[HSE06 fit to orders] monoclinic Ti₂RuO₆ (P2₁/c), transition: Néel: MFA antiferromagnetic ordering temperature T_N by total-energy mapping with the HSE06 hybrid functional = 443 K, Curie-Weiss temperature from HSE06 energy mapping = -532 K, magnon bandwidth W from a fit to HSE06 energies of magnetic configurations = 117 meV, spin-wave velocity (HSE06, total-energy mapping) = 44.0 km s⁻¹
[HSE06 fit to orders] VO (Pbcm), transition: Néel: MFA antiferromagnetic ordering temperature T_N by total-energy mapping with the HSE06 hybrid functional = 1709 K, Curie-Weiss temperature from HSE06 energy mapping = -2679 K, magnon bandwidth W from a fit to HSE06 energies of magnetic configurations = 341 meV, spin-wave velocity (HSE06, total-energy mapping) = 60.6 km s⁻¹
[HSE06 fit to orders] MnTcO3 (R3c), transition: Néel: MFA antiferromagnetic ordering temperature T_N by total-energy mapping with the HSE06 hybrid functional = 533 K, Curie-Weiss temperature from HSE06 energy mapping = -617 K, magnon bandwidth W from a fit to HSE06 energies of magnetic configurations = 110 meV, spin-wave velocity (HSE06, total-energy mapping) = 10.5 km s⁻¹
[HSE06 fit to orders] Mg6Mo2O9 (P-31m), transition: Néel: MFA antiferromagnetic ordering temperature T_N by total-energy mapping with the HSE06 hybrid functional = 2209 K, Curie-Weiss temperature from HSE06 energy mapping = -2318 K, magnon bandwidth W from a fit to HSE06 energies of magnetic configurations = 376 meV, spin-wave velocity (HSE06, total-energy mapping) = 120.7 km s⁻¹